DFT results

| formula | space group | method | remark | mean electron effective mass [m_e] |
|---|---|---|---|---|
| CuAgB2S2Se2 | C2 | r2SCAN+D4 | doubtful | 0.52 |
| Au2SiS3 | Cc | vdW-DF3-opt1 | - | 0.39 |
| CdAl4Sb4Se | R3m | HSE | - | 0.15 |
| CdPbC4N4S4 | C2 | optB88-vdW | - | 1.34 |